Crystal	Space group	System	Theory	Remark	Result	experiment
Hf3P8Si3	Imm2	-	LDA	-	D(E) averaged from about 0.4 eV below to about 0.4 eV above EF 0.359 states/eV per atom	-
GaInO4Zn	R3m	uniaxially strained by +0.5% along [11-20]	GGA-PBE	-	me* 0.18 mₑ	unstrained GaInO4Zn (amorphous): electron mass = 0.34 m_e
GaN6Sc5	Amm2	-1.5% (001) biaxial strain	GGA-PBEsol	-	atomic volume 12.7 Å3/atom	-
Zn4VN4	P-43m	-	PET-OMat-S (machine-learned potential)	-	atomic volume 12.0 Å3/atom	-
sulvanite-type Cu3Se4Ta	-	+2.4% [111] uniaxial strain, lateral dimensions fixed	r²SCAN+D3(BJ)	-	minimum optical phonon frequency ω_min at the Γ point (imaginary modes negative) 74.44 cm⁻¹; relative permittivity εr (electronic contribution, averaged over directions) 6.649; n_avg (long-wavelength limit, mean over directions) 2.579; extraordinary minus ordinary refractive index 0.019	-
39R-CSi	R3m	-1.5% (11-20) biaxial strain	MACE-MPA-0 (machine-learned potential)	-	elastic strain energy 7.780 meV atom⁻¹; mean biaxial stress (tension positive) -8.054 GPa	-
N3Ti2Zr	P-3m1	external pressure of 2.5 GPa	GGA-PBEsol	-	unit-cell edge length a 3.051 Å; cell length c 7.472 Å; crystal density 6.313 g cm⁻³; nearest-neighbor distance averaged over all atoms 2.138 Å; shortest Zr–neighbor distance in the first coordination shell 2.234 Å; distance from Zr to its farthest first-shell neighbor 2.234 Å	-
PbSnSeTe	R3m	at 1 GPa	HSE06@PBE	doubtful: the gap is so narrow that the bands may be crossed or inverted	calculated minimum direct band gap 0.028 eV	-
Cu2InO4Sc	P-3m1	-3% (0001) biaxial strain	HSEsol	-	calculated minimum direct band gap 2.927 eV	-
CdF2	-	sheet, +2% biaxial strain in its plane	PW91	-	me* 0.56 mₑ	-
V2Co3Cu3	C2/m	-1.5% uniaxial strain along [001]	GGA-PBEsol	-	D(E) averaged from about 0.2 eV below to about 0.2 eV above EF 0.635 states/eV per atom; elastic strain energy 1.374 meV atom⁻¹	-
CuMn2O5Sr2	C2/m	-	PBE+U	-	maximum atom-resolved spin moment 4.480 μB	-